Relaxed structures from a DFT study of the reaction O-Mn(iPr-amd)* + H2O + H2O → O-Mn(OH)* + HiPr-amd + H2O (co-reactant's ligand exchange; following O-H* + Mn(iPr-amd)2 → O-Mn(iPr-amd)* + HiPr-amd; the grafted Mn is bonded to one O and one OH of the surface; iPr-amd = N,N'-diisopropylacetamidinato) on α-cristobalite SiO2(101) with 4.9 single silanols per nm²

They can include metastable forms and reference structures, such as a clean host or a free molecule. Learned potentials proposed many of the starting structures, and made any amorphous part.

A slab (C8H36MnN2O66Si32, net moment 5 μB), relaxed in r2SCAN+rVV10 with the first 40 atoms held:
145
Lattice="12.8567 0 0 -2.0524 12.6918 0 0 0 27.5" pbc="T T F"
H 7.08 2.814 6
H 3.353 5.987 6
H -0.375 9.16 6
H 8.755 12.333 6
H 1.73 0.184 6.474
H 10.859 3.357 6.474
H 7.132 6.53 6.474
H 3.405 9.703 6.474
O 5.86 1.102 7.332
O 2.133 4.275 7.332
O 11.262 7.448 7.332
O 7.535 10.621 7.332
Si 6.589 2.542 7.355
Si 2.862 5.715 7.355
Si -0.866 8.888 7.355
Si 8.264 12.061 7.355
Si 2.254 0.294 7.843
O 9.266 0.518 7.774
Si 11.383 3.467 7.843
O 5.539 3.691 7.774
Si 7.656 6.64 7.843
O 1.812 6.864 7.774
Si 3.929 9.813 7.843
O 10.942 10.037 7.774
O 0 2.816 7.898
O 9.129 5.989 7.898
O 5.402 9.162 7.898
O 1.675 12.335 7.898
Si 5.232 0.017 8.345
O 2.383 1.84 8.29
Si 1.505 3.19 8.345
O 11.512 5.013 8.29
Si 10.634 6.363 8.345
O 7.785 8.186 8.29
Si 6.907 9.536 8.345
O 4.058 11.358 8.29
O 7.806 2.577 8.414
O 4.078 5.75 8.414
O 0.351 8.923 8.414
O 9.48 12.096 8.414
Si 1.651 8.066 8.85
Si 10.775 11.24 8.848
Si 9.107 1.718 8.857
O 10.407 2.678 8.861
Si 5.379 4.891 8.851
O 6.679 5.849 8.864
O 2.953 9.02 8.867
O -0.772 12.187 8.867
O 5.254 0.657 9.821
O 1.537 3.825 9.827
O 10.669 7.008 9.822
O 6.906 10.167 9.829
O 5.19 4.308 10.345
O 10.531 10.676 10.342
O 8.947 1.15 10.359
O 1.458 7.497 10.353
O 0.113 2.125 11.238
O 9.211 5.332 11.217
Si 4.626 0.421 11.285
Si 0.882 3.552 11.27
Si 9.995 6.747 11.259
O 5.472 8.552 11.317
Si 6.257 9.976 11.295
O 1.779 11.687 11.258
O 3.587 1.618 11.61
O -0.146 4.753 11.61
O 8.977 7.949 11.602
O 5.27 11.191 11.637
Si 9.41 1.357 11.901
Si 5.675 4.523 11.874
Si 1.93 7.68 11.887
Si 11.047 10.845 11.862
O -0.329 10.213 11.996
O 7.149 3.919 12.12
O 3.403 7.079 12.14
O 10.891 0.752 12.156
O 5.791 6.095 12.231
O 9.542 2.931 12.263
O 2.035 9.242 12.311
Si 1.195 10.62 12.316
O -1.654 12.396 12.298
O 5.78 0.455 12.396
Si 12.44 1.103 12.387
O 2.028 3.567 12.408
Si 8.694 4.297 12.36
O 11.157 6.75 12.387
Si 4.951 7.46 12.388
O 7.457 9.965 12.384
Si -0.383 5.882 12.746
Si 8.747 9.073 12.748
Si 3.37 2.729 12.776
O 4.627 3.751 12.833
O 0.885 6.888 12.838
O 10.042 10.045 12.844
O 8.366 0.604 12.854
Si 5.038 12.271 12.856
O -0.155 1.793 13.846
O 8.907 5.007 13.818
O 1.379 11.213 13.833
O 5.114 8.043 13.908
H 0.771 1.811 14.129
O 3.049 2.029 14.194
H 9.81 4.964 14.163
O -0.725 5.167 14.171
H 6.011 8.27 14.189
O 8.397 8.345 14.162
H 0.734 11.83 14.199
H 6.206 2.372 14.313
H -0.374 4.28 14.308
H 8.678 7.428 14.264
O 4.787 11.593 14.252
H 3.763 1.611 14.768
H 2.313 9.091 14.792
H 3.836 8.945 14.895
C 6.617 2.362 15.322
O 3.061 9.335 15.347
H 7.325 1.531 15.381
H -0.873 10.931 15.374
H 7.162 3.295 15.478
Mn 3.152 11.566 15.479
H 5.443 11.337 15.918
H -1.198 12.586 15.927
N 4.765 0.978 16.039
H 4.866 3.076 16.312
C -1.043 11.556 16.257
C 5.521 2.19 16.364
N 1.348 12.009 16.646
H 0.635 9.413 16.679
H 10.888 11.209 16.72
C 3.708 0.59 16.787
O 5.013 11.151 16.783
C 0.139 11.441 17.224
H 1.855 1.486 17.378
H 5.302 11.845 17.382
H 3.246 2.566 17.521
C 2.912 1.539 17.643
C 0.396 9.983 17.579
H 6.84 1.298 17.821
C 6.137 2.134 17.761
H 6.693 3.05 17.975
H -0.485 9.536 18.043
H -0.125 11.974 18.148
H 1.24 9.892 18.264
H 5.388 2.001 18.542
H 2.991 1.27 18.699

A slab (C8H36MnN2O66Si32, net moment 5 μB), relaxed in r2SCAN+rVV10 with the first 40 atoms held:
145
Lattice="12.8567 0 0 -2.0524 12.6918 0 0 0 27.5" pbc="T T F"
H 7.08 2.814 6
H 3.353 5.987 6
H -0.375 9.16 6
H 8.755 12.333 6
H 1.73 0.184 6.474
H 10.859 3.357 6.474
H 7.132 6.53 6.474
H 3.405 9.703 6.474
O 5.86 1.102 7.332
O 2.133 4.275 7.332
O 11.262 7.448 7.332
O 7.535 10.621 7.332
Si 6.589 2.542 7.355
Si 2.862 5.715 7.355
Si -0.866 8.888 7.355
Si 8.264 12.061 7.355
Si 2.254 0.294 7.843
O 9.266 0.518 7.774
Si 11.383 3.467 7.843
O 5.539 3.691 7.774
Si 7.656 6.64 7.843
O 1.812 6.864 7.774
Si 3.929 9.813 7.843
O 10.942 10.037 7.774
O 0 2.816 7.898
O 9.129 5.989 7.898
O 5.402 9.162 7.898
O 1.675 12.335 7.898
Si 5.232 0.017 8.345
O 2.383 1.84 8.29
Si 1.505 3.19 8.345
O 11.512 5.013 8.29
Si 10.634 6.363 8.345
O 7.785 8.186 8.29
Si 6.907 9.536 8.345
O 4.058 11.358 8.29
O 7.806 2.577 8.414
O 4.078 5.75 8.414
O 0.351 8.923 8.414
O 9.48 12.096 8.414
Si 10.775 11.24 8.848
Si 9.107 1.719 8.856
O 10.408 2.677 8.861
Si 5.378 4.891 8.853
O 6.679 5.849 8.864
Si 1.65 8.067 8.852
O 2.955 9.018 8.867
O -0.772 12.186 8.867
O 5.27 0.66 9.818
O 1.54 3.818 9.83
O 10.669 7.004 9.824
O 6.904 10.163 9.831
O 5.188 4.312 10.349
O 10.524 10.68 10.342
O 8.943 1.149 10.356
O 1.448 7.517 10.363
O 0.115 2.112 11.237
O 9.213 5.319 11.214
O 1.795 11.663 11.225
Si 4.628 0.404 11.271
Si 0.892 3.535 11.275
Si 9.998 6.734 11.26
O 5.491 8.524 11.315
Si 6.262 9.959 11.298
O 3.573 1.587 11.588
O -0.133 4.739 11.619
O 8.979 7.934 11.609
O 5.265 11.163 11.651
Si 9.411 1.349 11.896
Si 5.668 4.503 11.883
Si 1.92 7.691 11.899
Si 11.051 10.838 11.86
O -0.323 10.208 11.97
O 10.891 0.739 12.142
O 7.149 3.912 12.12
O 3.393 7.082 12.13
O 9.542 2.921 12.268
O 5.764 6.07 12.27
O 2.03 9.246 12.346
Si 1.196 10.625 12.307
O -1.652 12.386 12.309
O 5.775 0.441 12.391
Si 12.438 1.092 12.386
O 2.038 3.536 12.413
Si 8.695 4.288 12.361
O 11.159 6.731 12.388
Si 4.94 7.449 12.389
O 7.464 9.956 12.385
Si 8.754 9.062 12.75
O 8.367 0.59 12.844
Si 3.37 2.678 12.776
O 4.635 3.696 12.831
Si -0.379 5.868 12.751
O 0.881 6.884 12.846
O 10.052 10.031 12.843
Si 5.038 12.263 12.852
O -0.174 1.787 13.844
O 8.908 5.004 13.816
O 1.338 11.292 13.801
O 5.085 8.062 13.902
H 0.816 12.082 14.001
H 0.738 1.759 14.169
O 3.067 1.931 14.172
H 9.809 4.955 14.164
O -0.713 5.152 14.177
H 5.984 8.283 14.182
O 8.401 8.338 14.167
H -0.39 4.251 14.292
H 8.678 7.42 14.265
O 4.777 11.607 14.259
H 6.579 2.359 14.484
H 3.796 1.671 14.845
H 3.83 9.065 14.853
H 4.752 3.908 15.32
H 2.38 8.97 15.388
Mn 3.108 11.755 15.381
C 6.895 2.262 15.526
O 3.202 9.459 15.49
H -1.064 11.924 15.527
H 7.435 1.32 15.628
H 7.579 3.084 15.747
H 0.284 9.83 15.949
N 4.787 1.2 16.066
H 5.36 11.433 16.057
C 5.679 2.304 16.443
C 5.011 3.679 16.354
C -1.035 12.142 16.599
N 1.417 12.176 16.622
H 0.967 0.533 16.726
H 5.7 4.453 16.703
C 3.893 0.696 16.94
O 4.856 11.449 16.895
H 4.103 3.74 16.954
C 0.301 10.061 17.018
H 10.929 11.704 17.05
H 4.816 10.531 17.179
C 0.24 11.569 17.22
H 6.03 2.15 17.474
H -0.558 9.572 17.481
H 1.212 9.648 17.456
H 2.601 2.104 17.898
C 3.428 1.439 18.16
H 0.21 11.761 18.302
H 4.227 2.059 18.564
H 3.08 0.762 18.937

A slab (C8H36MnN2O66Si32, net moment 5 μB), relaxed in r2SCAN+rVV10 with the first 40 atoms held:
145
Lattice="12.8567 0 0 -2.0524 12.6918 0 0 0 27.5" pbc="T T F"
H 7.08 2.814 6
H 3.353 5.987 6
H -0.375 9.16 6
H 8.755 12.333 6
H 1.73 0.184 6.474
H 10.859 3.357 6.474
H 7.132 6.53 6.474
H 3.405 9.703 6.474
O 5.86 1.102 7.332
O 2.133 4.275 7.332
O 11.262 7.448 7.332
O 7.535 10.621 7.332
Si 6.589 2.542 7.355
Si 2.862 5.715 7.355
Si -0.866 8.888 7.355
Si 8.264 12.061 7.355
Si 2.254 0.294 7.843
O 9.266 0.518 7.774
Si 11.383 3.467 7.843
O 5.539 3.691 7.774
Si 7.656 6.64 7.843
O 1.812 6.864 7.774
Si 3.929 9.813 7.843
O 10.942 10.037 7.774
O 0 2.816 7.898
O 9.129 5.989 7.898
O 5.402 9.162 7.898
O 1.675 12.335 7.898
Si 5.232 0.017 8.345
O 2.383 1.84 8.29
Si 1.505 3.19 8.345
O 11.512 5.013 8.29
Si 10.634 6.363 8.345
O 7.785 8.186 8.29
Si 6.907 9.536 8.345
O 4.058 11.358 8.29
O 7.806 2.577 8.414
O 4.078 5.75 8.414
O 0.351 8.923 8.414
O 9.48 12.096 8.414
Si 1.642 8.062 8.846
Si 10.781 11.24 8.848
Si 9.109 1.721 8.851
O 10.408 2.679 8.862
Si 5.377 4.892 8.857
O 6.679 5.849 8.864
O 2.954 9.009 8.868
O -0.774 12.194 8.865
O 5.257 0.651 9.832
O 1.555 3.853 9.81
O 10.663 7.017 9.821
O 6.915 10.116 9.853
O 1.363 7.458 10.315
O 10.581 10.675 10.348
O 8.956 1.154 10.355
O 5.202 4.325 10.364
O 0.159 2.119 11.18
Si 0.902 3.557 11.244
O 9.207 5.358 11.224
Si 4.646 0.362 11.299
Si 10.02 6.755 11.27
Si 6.311 9.94 11.339
O 1.864 11.612 11.261
O 5.52 8.534 11.456
O -0.157 4.72 11.602
O 3.592 1.536 11.677
O 9.017 7.959 11.659
O 5.347 11.186 11.659
Si 1.93 7.613 11.819
Si 9.461 1.388 11.876
Si 5.683 4.514 11.901
O 3.397 6.946 11.88
Si -1.707 10.861 11.851
O -0.25 10.209 12.013
O 10.935 0.77 12.122
O 7.166 3.915 12.131
O 9.583 2.96 12.235
O 2.096 9.157 12.237
Si 12.49 1.114 12.342
O 5.772 6.069 12.328
O -1.596 12.419 12.271
O 5.82 0.431 12.412
O 2.064 3.58 12.365
Si 8.708 4.309 12.36
O 11.19 6.736 12.387
Si 4.853 7.402 12.41
O 7.529 9.982 12.415
Si 1.296 10.566 12.382
Si -0.361 5.851 12.742
Si 3.367 2.71 12.768
O 4.659 3.681 12.845
O 0.927 6.825 12.826
Si 8.844 9.117 12.771
O 10.122 10.097 12.847
Si 5.12 12.302 12.827
O 8.421 0.648 12.852
O -0.118 1.838 13.789
O 8.923 4.998 13.828
O 1.494 11.158 13.84
O 4.674 7.92 13.931
H 0.804 1.825 14.092
H 9.837 4.996 14.144
O 2.949 2.102 14.222
H -0.417 4.206 14.244
O -0.707 5.123 14.162
H 8.611 7.496 14.297
O 8.619 8.459 14.254
O 4.908 11.647 14.262
H 5.352 8.489 14.378
H 3.477 1.415 14.659
H 5.911 10.434 14.882
H 10.517 11.897 14.944
H -1.042 9.698 15.017
Mn 3.063 11.562 14.978
H 5.534 2.306 15.088
H 3.332 8.931 15.145
H 7.084 9.386 15.147
H 0.5 11.506 15.182
O 6.157 9.589 15.342
H 6.712 1.066 15.557
C 6.038 1.839 15.935
O 3.4 9.588 15.861
C 10.54 11.947 16.033
H 4.34 9.515 16.103
C -1.086 9.753 16.108
N 0.149 11.828 16.101
N 4.183 0.271 16.269
H 12.595 0.308 16.319
H 6.65 2.605 16.416
H 10.854 9.253 16.423
H 9.626 11.485 16.412
H -0.229 9.216 16.515
C -1.093 11.208 16.565
C 0.937 12.671 16.769
C 5.049 1.261 16.94
H 4.436 2.091 17.308
H -1.097 11.234 17.657
H 4.372 12.498 17.742
H 1.396 0.772 17.965
C 2.455 0.537 18.057
C 5.792 0.621 18.109
H 2.989 1.429 18.365
H 6.438 1.35 18.602
H 5.108 0.209 18.851
H 0.51 12.485 18.85

A slab (C8H32MnN2O64Si32, net moment 5 μB), relaxed in r2SCAN+rVV10 with the first 40 atoms held:
139
Lattice="12.8567 0 0 -2.0524 12.6918 0 0 0 27.5" pbc="T T F"
H 7.08 2.814 6
H 3.353 5.987 6
H -0.375 9.16 6
H 8.755 12.333 6
H 1.73 0.184 6.474
H 10.859 3.357 6.474
H 7.132 6.53 6.474
H 3.405 9.703 6.474
O 5.86 1.102 7.332
O 2.133 4.275 7.332
O 11.262 7.448 7.332
O 7.535 10.621 7.332
Si 6.589 2.542 7.355
Si 2.862 5.715 7.355
Si -0.866 8.888 7.355
Si 8.264 12.061 7.355
Si 2.254 0.294 7.843
O 9.266 0.518 7.774
Si 11.383 3.467 7.843
O 5.539 3.691 7.774
Si 7.656 6.64 7.843
O 1.812 6.864 7.774
Si 3.929 9.813 7.843
O 10.942 10.037 7.774
O 0 2.816 7.898
O 9.129 5.989 7.898
O 5.402 9.162 7.898
O 1.675 12.335 7.898
Si 5.232 0.017 8.345
O 2.383 1.84 8.29
Si 1.505 3.19 8.345
O 11.512 5.013 8.29
Si 10.634 6.363 8.345
O 7.785 8.186 8.29
Si 6.907 9.536 8.345
O 4.058 11.358 8.29
O 7.806 2.577 8.414
O 4.078 5.75 8.414
O 0.351 8.923 8.414
O 9.48 12.096 8.414
Si 1.648 8.065 8.847
Si 10.777 11.241 8.844
Si 9.105 1.716 8.86
O 10.407 2.674 8.863
Si 5.378 4.895 8.855
O 6.683 5.846 8.864
O 2.951 9.019 8.866
O -0.772 12.19 8.866
O 5.262 0.659 9.828
O 1.535 3.822 9.827
O 10.635 6.988 9.834
O 6.963 10.165 9.823
O 1.422 7.488 10.339
O 10.559 10.669 10.337
O 8.93 1.132 10.357
O 5.176 4.357 10.365
O 0.078 2.135 11.222
O 5.496 8.5 11.235
O 1.791 11.661 11.216
Si 4.632 0.396 11.285
Si 0.866 3.551 11.264
O 9.244 5.314 11.308
Si 10.004 6.744 11.3
Si 6.292 9.914 11.263
O -0.146 4.757 11.616
O 5.272 11.12 11.566
O 3.605 1.585 11.657
O 8.989 7.945 11.662
Si 9.39 1.31 11.904
Si 5.662 4.549 11.899
Si 1.946 7.658 11.858
Si 11.063 10.861 11.856
O 3.42 7.043 12.024
O -0.319 10.218 12.036
O 10.881 0.723 12.144
O 7.126 3.911 12.105
O 9.486 2.875 12.294
O 5.778 6.099 12.342
O 2.07 9.229 12.256
Si 1.223 10.592 12.276
O -1.634 12.417 12.268
O 5.778 0.364 12.418
Si 12.425 1.103 12.369
O 2.013 3.535 12.401
Si 8.669 4.263 12.409
O 11.197 6.771 12.393
Si 4.94 7.48 12.369
O 7.443 9.911 12.397
O 8.366 0.495 12.848
Si 3.361 2.727 12.788
O 4.611 3.751 12.837
Si -0.358 5.888 12.758
O 0.922 6.879 12.836
Si 8.778 9.089 12.798
O 10.049 10.092 12.84
Si 5.05 12.159 12.801
O -0.183 1.787 13.833
O 5.116 8.15 13.837
O 1.435 11.271 13.772
O 8.798 4.896 13.899
H 5.011 9.109 13.941
H 0.74 1.815 14.122
O 4.752 11.365 14.15
O 3.032 2.07 14.23
H 9.681 5.129 14.207
O -0.669 5.181 14.189
H 6.144 2.503 14.325
H -0.416 4.256 14.282
O 8.652 8.467 14.285
H 0.648 11.512 14.275
H 7.858 7.958 14.473
H 3.743 1.672 14.797
Mn 3.14 11.778 15.134
H 7.358 1.614 15.249
C 6.632 2.43 15.296
H -0.668 10.668 15.424
H 7.175 3.36 15.47
N 4.848 0.98 16.037
H -0.964 12.298 16.081
C -0.753 11.258 16.344
C 5.626 2.167 16.407
H 1.158 9.236 16.379
H 4.962 3.042 16.488
N 1.632 11.858 16.605
C 3.911 0.448 16.846
H -1.622 10.863 16.873
C 0.517 11.131 17.194
C 0.91 9.669 17.352
H 7.018 1.104 17.662
H 2.083 1.174 17.675
C 6.36 1.974 17.732
H 0.088 9.09 17.776
C 3.154 1.242 17.872
H 3.442 2.289 17.852
H 6.977 2.848 17.953
H 1.78 9.569 18.002
H 0.299 11.539 18.189
H 5.679 1.82 18.569
H 3.323 0.847 18.876

A slab (C8H32MnN2O64Si32, net moment 5 μB), relaxed in r2SCAN+rVV10 with the first 40 atoms held:
139
Lattice="12.8567 0 0 -2.0524 12.6918 0 0 0 27.5" pbc="T T F"
H 7.08 2.814 6
H 3.353 5.987 6
H -0.375 9.16 6
H 8.755 12.333 6
H 1.73 0.184 6.474
H 10.859 3.357 6.474
H 7.132 6.53 6.474
H 3.405 9.703 6.474
O 5.86 1.102 7.332
O 2.133 4.275 7.332
O 11.262 7.448 7.332
O 7.535 10.621 7.332
Si 6.589 2.542 7.355
Si 2.862 5.715 7.355
Si -0.866 8.888 7.355
Si 8.264 12.061 7.355
Si 2.254 0.294 7.843
O 9.266 0.518 7.774
Si 11.383 3.467 7.843
O 5.539 3.691 7.774
Si 7.656 6.64 7.843
O 1.812 6.864 7.774
Si 3.929 9.813 7.843
O 10.942 10.037 7.774
O 0 2.816 7.898
O 9.129 5.989 7.898
O 5.402 9.162 7.898
O 1.675 12.335 7.898
Si 5.232 0.017 8.345
O 2.383 1.84 8.29
Si 1.505 3.19 8.345
O 11.512 5.013 8.29
Si 10.634 6.363 8.345
O 7.785 8.186 8.29
Si 6.907 9.536 8.345
O 4.058 11.358 8.29
O 7.806 2.577 8.414
O 4.078 5.75 8.414
O 0.351 8.923 8.414
O 9.48 12.096 8.414
Si 10.776 11.242 8.843
Si 9.105 1.716 8.858
O 10.407 2.674 8.863
Si 5.377 4.893 8.856
O 6.682 5.845 8.865
Si 1.649 8.067 8.853
O 2.954 9.018 8.866
O -0.771 12.188 8.867
O 5.281 0.66 9.822
O 1.543 3.813 9.832
O 10.638 6.987 9.835
O 6.953 10.158 9.827
O 10.537 10.683 10.338
O 8.925 1.129 10.352
O 5.17 4.346 10.363
O 1.429 7.527 10.361
O 0.094 2.108 11.215
O 1.82 11.622 11.184
Si 4.64 0.367 11.266
Si 0.883 3.523 11.27
O 9.253 5.293 11.293
Si 10.01 6.726 11.299
O 5.526 8.464 11.25
Si 6.301 9.892 11.273
O 3.582 1.532 11.624
O -0.128 4.727 11.63
O 5.265 11.081 11.594
O 8.992 7.92 11.673
Si 9.395 1.297 11.896
Si 5.661 4.506 11.899
Si 1.942 7.671 11.889
Si 11.066 10.85 11.851
O 3.419 7.062 12.044
O -0.31 10.211 11.972
O 10.885 0.701 12.119
O 7.135 3.887 12.087
O 9.496 2.859 12.297
Si 1.216 10.598 12.275
O -1.626 12.401 12.296
O 5.781 0.359 12.404
Si 12.425 1.086 12.365
O 2.03 3.488 12.408
Si 8.676 4.247 12.398
O 5.751 6.051 12.366
O 11.204 6.741 12.39
Si 4.952 7.453 12.385
O 2.054 9.231 12.35
O 7.462 9.905 12.395
O 8.373 0.478 12.836
Si 3.369 2.656 12.778
O 4.633 3.665 12.831
Si -0.351 5.863 12.766
O 0.923 6.86 12.845
Si 8.79 9.073 12.803
O 10.069 10.064 12.837
Si 5.05 12.151 12.804
O -0.215 1.791 13.824
O 1.358 11.341 13.755
O 8.792 4.891 13.883
O 5.161 8.114 13.854
H 0.714 12.043 13.928
H 5.008 9.062 13.976
H 0.693 1.795 14.153
O 3.061 1.93 14.193
H 9.668 5.148 14.193
O -0.663 5.153 14.195
O 4.732 11.403 14.172
H -0.453 4.215 14.268
O 8.651 8.46 14.291
H 6.61 2.361 14.387
H 7.838 7.985 14.486
H 3.785 1.703 14.85
Mn 3.116 11.907 15.098
H 4.77 3.874 15.308
C 6.975 2.281 15.414
H 7.543 1.353 15.501
H 7.647 3.121 15.592
H -0.652 11.221 15.751
N 4.923 1.167 16.054
H 1.137 9.476 16.16
C 5.081 3.647 16.328
C 5.802 2.301 16.384
H 5.752 4.446 16.653
N 1.806 12.004 16.682
C -0.598 11.537 16.796
H -0.817 12.605 16.844
C 4.185 0.555 17.002
H 4.194 3.665 16.964
C 1.117 9.749 17.219
H -1.376 11.002 17.342
H 6.2 2.16 17.399
C 0.786 11.227 17.367
H 2.094 9.523 17.65
H 0.367 9.129 17.712
H 2.762 1.598 18.198
C 3.777 1.204 18.291
H 0.78 11.476 18.437
H 4.431 2.035 18.541
H 3.779 0.489 19.113

A slab (H16MnO65Si32, net moment 5 μB), relaxed in r2SCAN+rVV10 with the first 40 atoms held:
114
Lattice="12.8567 0 0 -2.0524 12.6918 0 0 0 27.5" pbc="T T F"
H 7.08 2.814 6
H 3.353 5.987 6
H -0.375 9.16 6
H 8.755 12.333 6
H 1.73 0.184 6.474
H 10.859 3.357 6.474
H 7.132 6.53 6.474
H 3.405 9.703 6.474
O 5.86 1.102 7.332
O 2.133 4.275 7.332
O 11.262 7.448 7.332
O 7.535 10.621 7.332
Si 6.589 2.542 7.355
Si 2.862 5.715 7.355
Si -0.866 8.888 7.355
Si 8.264 12.061 7.355
Si 2.254 0.294 7.843
O 9.266 0.518 7.774
Si 11.383 3.467 7.843
O 5.539 3.691 7.774
Si 7.656 6.64 7.843
O 1.812 6.864 7.774
Si 3.929 9.813 7.843
O 10.942 10.037 7.774
O 0 2.816 7.898
O 9.129 5.989 7.898
O 5.402 9.162 7.898
O 1.675 12.335 7.898
Si 5.232 0.017 8.345
O 2.383 1.84 8.29
Si 1.505 3.19 8.345
O 11.512 5.013 8.29
Si 10.634 6.363 8.345
O 7.785 8.186 8.29
Si 6.907 9.536 8.345
O 4.058 11.358 8.29
O 7.806 2.577 8.414
O 4.078 5.75 8.414
O 0.351 8.923 8.414
O 9.48 12.096 8.414
Si 1.644 8.064 8.848
Si 9.106 1.72 8.855
O 10.407 2.676 8.862
Si 5.377 4.893 8.853
O 6.678 5.849 8.865
O 2.955 9.011 8.866
Si 10.784 11.24 8.851
O -0.775 12.198 8.862
O 5.256 0.644 9.83
O 1.533 3.84 9.818
O 10.642 7.013 9.821
O 6.946 10.122 9.852
O 1.387 7.486 10.333
O 8.922 1.158 10.356
O 5.18 4.329 10.355
O 10.618 10.669 10.351
O 0.053 2.179 11.209
O 9.166 5.365 11.23
O 1.755 11.66 11.244
Si 4.596 0.387 11.277
Si 0.849 3.588 11.251
Si 9.968 6.773 11.261
O 5.397 8.55 11.298
Si 6.247 9.937 11.29
O 3.57 1.595 11.604
O -0.17 4.793 11.584
O 8.959 7.988 11.607
O 5.292 11.198 11.572
Si 9.382 1.382 11.895
Si 5.642 4.521 11.894
Si 1.883 7.667 11.86
Si 11.073 10.906 11.888
O 3.349 7.007 12.009
O 10.855 0.771 12.149
O 7.118 3.93 12.138
O -0.323 10.284 12.181
O -1.663 12.474 12.249
O 9.507 2.955 12.257
O 5.74 6.091 12.296
Si 4.861 7.439 12.342
O 2.04 9.224 12.253
O 5.738 0.4 12.416
Si 12.403 1.153 12.364
O 2.006 3.587 12.382
Si 8.662 4.322 12.372
O 11.129 6.773 12.384
Si 1.239 10.624 12.388
O 7.366 9.881 12.476
Si 3.326 2.722 12.741
Si -0.417 5.898 12.744
O 8.327 0.621 12.844
O 4.593 3.726 12.833
O 0.855 6.894 12.84
Si 8.769 9.096 12.776
O 9.973 10.168 12.81
Si 5.035 12.26 12.794
O -0.214 1.857 13.817
O 8.858 5.025 13.83
O 4.974 8.117 13.83
O 1.512 11.288 13.851
O -0.771 5.157 14.148
H 2.439 11.304 14.131
H 0.691 1.809 14.156
O 2.965 2.015 14.163
H 9.761 5.036 14.176
O 8.669 8.411 14.238
O 4.818 11.482 14.165
H -0.448 4.256 14.271
H 8.498 7.465 14.288
H 3.374 1.165 14.356
H 5.36 7.658 14.608
Mn 5.649 9.963 14.918
O 6.053 8.561 16.08
H 6.861 8.49 16.589
